Simulation summary

Calculations on Ti on Hf's site next to a vacancy of O in monoclinic HfO2 (P21/c) (on the O site with 3 Hf neighbours at a mean 2.08 Å, net spin 0 μB at charge +2 and 1 μB at charge +1) with hybrid DFT (HSE06) (remark: the host also self-traps holes; such energies were too low in their lab check) yield a vertical emission energy for radiative capture of a hole by the defect in charge state +1 of 2.05 eV and a vertical valence-band-to-defect transition energy, initial charge +2 of 4.13 eV.
With HISS, we obtain for B(Ge) in α-quartz GeO₂ (spin magnetic moments of 2 and 1 μB in charge states +1 and 0, respectively, metastable in charge state +1) (remark: the same atoms are lower as another defect; such values missed their lab check) a photon energy of vertical emission on electron capture at charge +1, if radiative of 4.29 eV and a vertical valence-band-to-defect transition energy, initial charge +1 of 2.62 eV.
Calculations on P(C)-V(C) in 4H-SiC (at two h-type C lattice sites, spin moment 1 μB in the 0 charge state and 0 μB in the -1 charge state) with DD-r2SCAN (remark: one charge is never the lowest (negative U); such values missed their lab check) yield a photon energy of vertical emission on electron capture at charge 0, if radiative of 0.44 eV, an optical ionization energy (vertical) for electron detrapping from charge -1 of 1.82 eV, a vertical emission energy for radiative capture of a hole by the defect in charge state -1 of 1.69 eV and a vertical valence-band-to-defect transition energy, initial charge 0 of 3.06 eV.
With DFT (r2SCAN), we obtain for Ir(Ti) in rutile (TiO₂) (spin magnetic moments of 1 and 0 μB in charge states 0 and -1, respectively) (remark: depends on the cell's size; the host also self-traps holes; such energies were too low in their lab check) a vertical emission energy for radiative capture of a hole by the defect in charge state -1 of 0.70 eV and a vertical valence-band-to-defect transition energy, initial charge 0 of 1.75 eV.
With DFT (r2SCAN), we obtain for Ta(Cd) in sphalerite-type CdTe (spin magnetic moments of 0 and 1 μB in charge states +3 and +2, respectively) (remark: such energies were too low in their lab check) a photon energy of vertical emission on electron capture at charge +3, if radiative of 0.86 eV and a vertical valence-band-to-defect transition energy, initial charge +3 of 0.31 eV.
Calculations on La(Zr)-V(O) in HfZrO₄ (Pc) (at an O site coordinated by 1 Hf and 2 Zr (mean distance 2.11 Å), magnetic moment 1 μB in charge state -2 and 0 μB in charge state -3) with DD-r2SCAN (remark: one charge is never the lowest (negative U); the host also self-traps holes; such values missed their lab check) yield a vertical emission energy for radiative capture of a hole by the defect in charge state -3 of 4.82 eV.
With DFT (r2SCAN), we obtain for Te(O) in alpha-Al₂O₃ (R-3c) (spin magnetic moments of 0 and 1 μB in charge states +4 and +3, respectively) (remark: it has rearranged away from the named sites; one charge is never the lowest (negative U); an unsure charge correction; such energies were too low in their lab check) a photon energy of vertical emission on electron capture at charge +4, if radiative of 3.02 eV, an optical ionization energy (vertical) for electron detrapping from charge +3 of 6.04 eV, a vertical emission energy for radiative capture of a hole by the defect in charge state +3 of 1.11 eV and a vertical valence-band-to-defect transition energy, initial charge +4 of 4.13 eV.
Calculations on B(Ga)-Li(Ga) in wurtzite GaN (P6₃mc) (spin magnetic moments of 1 and 0 μB in charge states -1 and -2, respectively) with hybrid DFT (HSE06) (remark: such energies were too low in their lab check) yield a photon energy of vertical emission on electron capture at charge -1, if radiative of 0.96 eV, an optical ionization energy (vertical) for electron detrapping from charge -2 of 2.53 eV, a vertical emission energy for radiative capture of a hole by the defect in charge state -2 of 0.69 eV and a vertical valence-band-to-defect transition energy, initial charge -1 of 2.25 eV.
Calculations on Hg(In) in bixbyite In₂O₃ (Ia-3) (In site surrounded by 6 O atoms averaging 2.19 Å away, m_tot(q = +1) = 0 μB, m_tot(q = 0) = 1 μB) with hybrid DFT (HSE06) (remark: the host also self-traps holes; such energies were too low in their lab check) yield a vertical emission energy for radiative capture of a hole by the defect in charge state 0 of 0.06 eV and a vertical valence-band-to-defect transition energy, initial charge +1 of 1.91 eV.
With HISS, we obtain for Mn(Zr) in monoclinic ZrO₂ (spin magnetic moments of 4 and 3 μB in charge states +1 and 0, respectively) (remark: the spin is unsure; such values missed their lab check) a photon energy of vertical emission on electron capture at charge +1, if radiative of 3.61 eV.
With DD-r2SCAN, we obtain for Ga(Al)-V(Al) in 2H-AlN (spin magnetic moments of 2 and 3 μB in charge states +1 and 0, respectively) (remark: may be a broken-symmetry spin state; such values missed their lab check) a photon energy of vertical emission on electron capture at charge +1, if radiative of 4.49 eV, an optical ionization energy (vertical) for electron detrapping from charge 0 of 5.62 eV, a vertical emission energy for radiative capture of a hole by the defect in charge state 0 of 1.03 eV and a vertical valence-band-to-defect transition energy, initial charge +1 of 2.16 eV.
Calculations on Na(Ga) in cubic GaAs (spin magnetic moments of 1 and 0 μB in charge states -1 and -2, respectively) with hybrid DFT (HSE06) (remark: such energies were too low in their lab check) yield a photon energy of vertical emission on electron capture at charge -1, if radiative of 0.58 eV and a vertical valence-band-to-defect transition energy, initial charge -1 of 0.77 eV.
Calculations on Mn(Mg) in B1 MgO (spin magnetic moments of 3 and 4 μB in charge states +2 and +1, respectively) with HISS (remark: such values missed their lab check) yield a photon energy of vertical emission on electron capture at charge +2, if radiative of 4.13 eV, an optical ionization energy (vertical) for electron detrapping from charge +1 of 7.56 eV, a vertical emission energy for radiative capture of a hole by the defect in charge state +1 of 0.25 eV and a vertical valence-band-to-defect transition energy, initial charge +2 of 3.68 eV.
Calculations on Si(N)-Hᵢ in β-Si₃N₄ (N site surrounded by 3 Si atoms averaging 1.74 Å away, m_tot(q = +1) = 1 μB, m_tot(q = 0) = 0 μB) with hybrid DFT (HSE06) (remark: one charge is never the lowest (negative U); such energies were too low in their lab check) yield a photon energy of vertical emission on electron capture at charge +1, if radiative of 3.00 eV, an optical ionization energy (vertical) for electron detrapping from charge 0 of 5.57 eV, a vertical emission energy for radiative capture of a hole by the defect in charge state 0 of 0.20 eV and a vertical valence-band-to-defect transition energy, initial charge +1 of 2.77 eV.
With HISS, we obtain for Nb(Ga) in monoclinic Ga₂O₃ (Ga site surrounded by 6 O atoms averaging 2.00 Å away, m_tot(q = +2) = 0 μB, m_tot(q = +1) = 1 μB) (remark: such values missed their lab check) a photon energy of vertical emission on electron capture at charge +2, if radiative of 0.71 eV and an optical ionization energy (vertical) for electron detrapping from charge +1 of 3.07 eV.